{"formula": "CsCl-type VFe", "case": "(110) slab, slab thickness = 12.2 Å", "xc": "PET-OMat-S (machine-learned potential)", "surface energy per unit area [J/m^2]": 2.39}
{"formula": "RhIrO4", "sg": "Cmmm", "xc": "PBEsol", "D(E) averaged from about 0.4 eV below to about 0.4 eV above EF [states/eV per atom]": 0.487}
{"formula": "GaAl2As3", "sg": "P3m1", "case": "(11-20) slab, slab thickness = 6.0 Å", "xc": "LDA", "remark": "doubtful: it includes the strain energy of another functional's geometry", "surface energy per unit area [J/m^2]": 0.91}
{"formula": "Y2PCl3", "sg": "P4/mmm", "xc": "PBE", "D(E) averaged from about 0.4 eV below to about 0.4 eV above EF [states/eV per atom]": 0.207}